ordered Sn0.1875Ge0.6875Si0.125 in P3m1, neutral Sn monovacancy (VSn) (site 2 of 3), pure-element reservoirs, 48-atom supercell / WC (remark: doubtful: it includes the strain energy of another functional's geometry) / formation energy 1.45 eV
MoTaS2Se2 in Pmc21, neutral Ta on the Mo site (TaMo), pure-element reservoirs, 24-atom supercell / N12 (remark: doubtful: it includes the strain energy of another functional's geometry) / formation energy -0.45 eV
Zn2Cu3Ta in P4/mmm, neutral Zn on the Cu site (ZnCu) (14-fold site), pure-element reservoirs, 24-atom supercell / MACE-MPA-0 (machine-learned potential) / formation energy 0.19 eV
Ta3WSe8 in Cm, neutral Se vacancy (site 4 of 8), 36-atom cell, from the pure elements / optB88-vdW (remark: doubtful: it includes the strain energy of another functional's geometry) / formation energy 2.44 eV
AgAu2 in I41/amd, neutral Au monovacancy (VAu) (next to 6 Ag and 6 Au), Ag-rich environment, 24 atoms per supercell / DFT-r2SCAN / formation energy 0.72 eV
AlAgMo3Nb3 in R3, neutral Nb on the Mo site (NbMo), pure-element reservoirs, 32-atom supercell / vdW-DF2 (remark: doubtful: it includes the strain energy of another functional's geometry) / formation energy 0.22 eV
Al3Mn2Si2 in Cm, neutral Al monovacancy (VAl) (site 3 of 3), pure-element reservoirs, 35-atom supercell / DFT-PBEsol / formation energy 1.94 eV
Ta2NbWCo8 in P3m1, neutral Nb-on-Ta antisite (next to 12 Co, 3 Ta and 1 W), 36-atom cell, from the pure elements / DFT-HSE06 (remark: doubtful: it includes the strain energy of another functional's geometry) / formation energy -0.11 eV